Formula; Case; Functional; Remark; Result
3-atom Mg cluster on the Cu(100) surface; lowest form found, unreacted with the surface; r²SCAN+rVV10; "this method missed its lab check; a much lower form may have been missed; the program warned about an electronic state"; "binding energy per atom against isolated adatoms (positive if bound) 0.07 eV; energy to detach one atom as an isolated adatom 0.08 eV; energy per atom relative to the bulk metal -0.30 eV; binding energy per atom against free atoms (positive if bound) 2.12 eV"
a-In–Ga–Zn–O with cation ratio In:Ga:Zn = 2:1:2; "In atom (bonded to 4 O; to 5 O without the defect; 3.42 Å from the defect) at interstitial H (charge +1; as a hydroxyl; nearest metals Zn at 2.5 Å, Zn at 2.6 Å, In at 2.8 Å, In at 2.8 Å and In at 3.2 Å)"; r²SCAN; "such values missed their lab check, which had only other elements; a learned potential made the glass; includes a lasting rearrangement of the glass"; "quadrupole coupling C_Q of ¹¹⁵In 219 MHz; field-gradient asymmetry η 0.37"